First-principles data

LAK on r2SCAN geometries gives an O atom (bonded to 3 Ga; 2.72 Å from the defect) at interstitial H (charge -1; as H on metal; nearest metals Zn at 1.7 Å, Ga at 1.7 Å, Zn at 2.8 Å, Ga at 3.1 Å and Ga at 3.1 Å) in amorphous Ga-Zn mixed oxide with a molar Ga-to-Zn ratio of 5:1 (remark: such values missed their lab check; a learned potential made the glass; usually not the lowest form at this charge) a quadrupole coupling C_Q of ¹⁷O of 5.06 MHz.
HSE06 on r2SCAN geometries gives an O atom (bonded to 3 Ga; 2.69 Å from the defect) at interstitial H (charge +1; as a hydroxyl; nearest metals Ga at 2.4 Å, Ga at 2.4 Å, Ga at 3.0 Å, Ga at 3.1 Å and In at 3.4 Å) in amorphous In-Ga mixed oxide with a molar In-to-Ga ratio of 1:2 (remark: such values missed their lab check; a learned potential made the glass; the sign means little, as η is near 1) a quadrupole coupling C_Q of ¹⁷O of -4.54 MHz.
LAK on r2SCAN geometries predicts that an O atom (bonded to 2 In and 2 Ga at 1.91 to 2.32 Å) in amorphous In-Ga mixed oxide with a molar In-to-Ga ratio of 2:1 (no defects, quench #7) (remark: such values missed their lab check; a learned potential made the glass) has a quadrupole coupling C_Q of ¹⁷O of 2.55 MHz.